DFT results

Crystal, Case, Theory, Remark, Result
sandwich of non-crystalline SiO2 between ruthenium (0001) slabs enriched in oxygen by 1.1 atoms per nm², O atom (bonded to 1 Si at 1.64 Å and 2 Ru at 2.17 to 2.24 Å; 1.7 Å into the amorphous SiO2 from the electrode's outer plane) in a stack, PBEsol ΔSCF on r2SCAN geometries, atoms' shifts narrowly missed their lab check; one small model of the interface; the shift's zero is unsure by a few tenths of an eV, "O 1s BE shift (reference: mean peak position in amorphous SiO2, 3–5.5 Å from the metal) -1.57 eV; initial-state O 1s CLS relative to the average line 3 to 5.5 Å into the amorphous SiO2 from the metal 0.29 eV; core-hole screening contribution to the O 1s shift with respect to the average line in the amorphous SiO2 between 3 and 5.5 Å from the metal -1.86 eV"
amorphous InGaZnO4, "O atom (bonded to 2 In and 1 Zn; 3.70 Å from the defect) at an O vacancy holding one H (charge +1; as H on metal; the missing O was bonded to 3 In; nearest metals In at 2.0 Å, In at 2.1 Å, In at 2.3 Å, Zn at 3.1 Å and In at 3.1 Å)", r2SCAN, such values missed their lab check; a learned potential made the glass, C_Q(¹⁷O) 3.17 MHz; η_Q 0.16
"dissociative attachment (e + LuBr → Lu + Br⁻, gas phase)", -, PBE0-D3(BJ)//ωB97X-D3(BJ), "not checked against measurements; includes a large, rough spin-orbit shift; an atom's spin-orbit lowering may be too small", thermochemical threshold at 0 K 1.57 eV
gaseous Ru(CO)3, name: tricarbonylruthenium, CCSD(T)//ωB97X-D3(BJ), not checked against measurements, vertical ionisation energy (VIE) 8.19 eV; adiabatic ionization energy 7.53 eV; EA_v 1.50 eV; EA (adiabatic) 1.79 eV; vertical electron detachment energy of the anion 2.12 eV